Simulation summary

(001) Ag1 Cu1 Sn1 surface in I4/mmm, 12.6 Å thick film by DFT (PBEsol) => work function 4.4 eV